crystal  space group  theory  remark  maximum zone-center phonon frequency (no LO-TO splitting) [1/cm]
trigonal LaAgCdSb₂  P3m1, trigonal  SevenNet-0 (machine-learned potential)  without LO-TO splitting  134
Sr2In2O5  P4/mmm  r²SCAN  without LO-TO splitting  734